monoclinic HfO2 (space group P2_1/c), Rh replacing Hf, charge +2, spin 3/2, about C1 symmetry, nucleus: Hf with 7 O at 2.02 to 2.27 Å, 3.88 Å from the atom with the most spin
functional: DD-PBE0 on HSE06 geometries
remark: hardly checked against measurements for such a metal; a lower, rearranged state exists; the isotropic part lacks core polarization
isotropic hyperfine coupling constant of ¹⁷⁷Hf: -5.57 MHz
¹⁷⁷Hf anisotropic hyperfine parameter b (A∥ = a + 2b): -0.19 MHz

HfZrO4 (space group Pc), Y on Zr's site, polar orthorhombic phase, Hf and Zr in alternate (001) planes, charge 0, spin 1/2, about C1 symmetry, nucleus: Hf with 7 O at 2.09 to 2.24 Å, 2.11 Å from the atom with the most spin
functional: r2SCAN on HSE06 geometries
remark: a lower, rearranged state exists; the isotropic part lacks core polarization
isotropic hyperfine coupling constant of ¹⁷⁷Hf: -18.0 MHz
¹⁷⁷Hf anisotropic hyperfine parameter b (A∥ = a + 2b): -0.54 MHz

HfSiO4 (space group I4_1/amd), B–N complex (B_Si–N_O), charge -1, spin 1/2, about Cs symmetry, nucleus: Hf with 7 O at 2.12 to 2.30 Å and 1 N at 2.18 Å, 2.18 Å from the atom with the most spin
functional: PBEsol on HSE06 geometries
remark: the isotropic part lacks core polarization
isotropic hyperfine coupling constant of ¹⁷⁷Hf: -22.7 MHz
¹⁷⁷Hf anisotropic hyperfine parameter b (A∥ = a + 2b): 1.25 MHz

m-ZrO2, C–Hf complex (C_O–Hf_Zr), charge +3, spin 1/2, on the O site with 3 Zr at a mean 2.09 Å, about C1 symmetry, nucleus: Hf with 6 O at 2.03 to 2.30 Å and 1 C at 2.46 Å, part of the defect, 2.46 Å from the atom with the most spin
functional: DD-PBE0 on HSE06 geometries
remark: the isotropic part lacks core polarization
isotropic hyperfine coupling constant of ¹⁷⁷Hf: 63.0 MHz
¹⁷⁷Hf anisotropic hyperfine parameter b (A∥ = a + 2b): 6.66 MHz

wurtzite AlN, Hf–Mg complex (Hf_Al–Mg_Al), charge -1, spin 1/2, about Cs symmetry, nucleus: Hf with 5 N at 2.04 to 2.92 Å, part of the defect and with the most spin
functional: DD-PBE0 on HSE06 geometries
remark: hardly checked against measurements for such a metal; the orbital term is left out, and may be large; the isotropic part lacks core polarization
isotropic hyperfine coupling constant of ¹⁷⁷Hf: 89.3 MHz
¹⁷⁷Hf anisotropic hyperfine parameter b (A∥ = a + 2b): 25.0 MHz